DFT results

B2GP-PLYP-D3(BJ)//ωB97X-D3(BJ) predicts that the gas-phase electron-impact dissociative ionization e + AlHCl → AlH⁺ + Cl + 2e (remark: not checked against measurements) has an E_th (thermochemical, 0 K) of 11.76 eV.

CCSD(T)//ωB97X-D3(BJ) gives dissociative electron attachment to gas-phase AuCl producing Au⁻ and Cl (remark: not checked against measurements) an E_th (thermochemical, 0 K) of 0.60 eV.